Simulation summary

Crystal; System; Theory; Remark; Result
the reaction Al(CH3O)I* → Al(CH3O)* + I* on Al-terminated Al3Ta(110); -; rev-vdW-DF2; "this method missed its lab check; the surface itself rearranges"; activation barrier from the adsorbed reactant 0.77 eV
the reaction BH3* → BH2* + H* on Rh(111) precovered with 7.0 Cl per nm²; 1.01 nm² cell; optB88-vdW//rev-vdW-DF2; not checked against measurements; reaction energy (each species adsorbed separately) -0.28 eV
ion-pair production in the gas phase (e + IrBr(CO) → Ir(CO)⁺ + Br⁻ + e); -; ωB97M-V//ωB97X-D3(BJ); not checked against measurements; thermochemical threshold energy at 0 K 8.07 eV
CH3CCH adsorbed on the (111) facet of CoSi2 with Si as the terminating layer; -; detailed balance with unit sticking on r2SCAN+rVV10//rev-vdW-DF2; the same calculation in rev-vdW-DF2 missed its lab check on binding energies; "log10 of the desorption rate constant in s⁻¹ (200 °C) -9.9; log10 of the desorption rate constant in s⁻¹ (300 °C) -5.1; log10 of the desorption rate constant in s⁻¹ (400 °C) -1.7"